Simulation summary

Formula	Symmetry	measured	Theory	Result
Ag2SiO3	P212121	-	r2SCAN+rVV10	K0 102 GPa
AlPO4	R3c	AlPO4 (phase not stated): bulk modulus 36 GPa	DFT-r2SCAN	K0 112 GPa
Al11CrTi20	P4/mmm	-	DFT-r2SCAN	maximum atomic magnetic moment μ_max 3.26 μ_B; saturation magnetization 0.00 T; abs((N_↑ − N_↓)/(N_↑ + N_↓)) at EF 0.00 %; energy by which FM order is favored over the best competing order -83.7 meV per magnetic atom
strontianite (SrCO3)	Pnma	density 3.7 g/cm³ (288 to 298 K)	DFT-r2SCAN	volumetric mass density 3.80 g cm⁻³; energy above the convex hull of competing phases -455 meV/atom; E_coh 6.05 eV/atom